First-principles data

Compound; Space group; Functional; Remark; Magnetic moment [μB per atom]
Ba4Sn3O10 (barium tin oxide); Cmce; DFT (r2SCAN); -; 0.00
Sr2BiFeSe5 (strontium bismuth iron selenide); Pnma; r2SCAN+rVV10; -; 0.00
Cu16CdZn7Si8S32; Cm; r2SCANh; -; 0.00
N1 Sb1 Ti3; Pm-3m; DFT (r2SCAN); -; 0.59
Li4TaNb3O12 (lithium tantalum niobium oxide); R3; r2SCAN+rVV10; -; 0.00
Ba4 Cu6 Ni1 O15 Y2; Amm2; DFT (r2SCAN); -; 0.00
Hf2B (hafnium boride); R-3m; DFT (r2SCAN); -; 0.00
cubic perovskite ScRh3B; -; r2SCAN+rVV10; -; 0.00
Sr2LaTa3O11 (strontium lanthanum tantalum oxide); Immm; hybrid DFT (HSE06); -; 0.00
ZnGaPbBi3 intermetallic; Imm2; r2SCAN+rVV10; -; 0.00
Ac2Ir; Pnma; DFT (r2SCAN); -; 0.00
Ba2Ru3O10 (barium ruthenium oxide); C2/m; DFT (r2SCAN); -; 0.01
BaIn2Ge2 (barium indium germanide); P-3m1; DFT (r2SCAN); -; 0.00
Y5ZrNbO12; P1; DFT (r2SCAN); -; 0.00
BaMg2Ga2N4 (barium magnesium gallium nitride); P4/m; DFT (r2SCAN); -; 0.00
Mg2NiGe2 (magnesium nickel germanide); C2/m; DFT (r2SCAN); -; 0.00
Ti2PtSi2; P4/mbm; DFT (r2SCAN); -; 0.00
ZnGa2GeN4; I-42m; DFT (r2SCAN); -; 0.00
Bi1 Fe1 O6 Sr1 Ti1; P2_1; r2SCAN+U; -; 0.00
Sr2Ir2Ge (strontium iridium germanide); C2/c; DFT (r2SCAN); -; 0.00
Fe2Ga2Se5 (iron gallium selenide); P-3m1; r2SCAN+rVV10; -; 0.00
PrMnSi; P4/nmm; DFT (r2SCAN); 4f moments left out; 0.00
η6-Cu5Sn4; C2; DFT (r2SCAN); -; 0.00
iron pyroborate (Fe2B2O5); P-1; hybrid DFT (HSE06); -; 0.00